Calculated properties

formula	symmetry	case	method	surface energy per unit area [J/m²]
Al$_{4}$ScY(1 0 0)	F$\bar{4}$3m, No. 216	top layer a half layer of Sc, then 2 Al	r2SCAN	1.47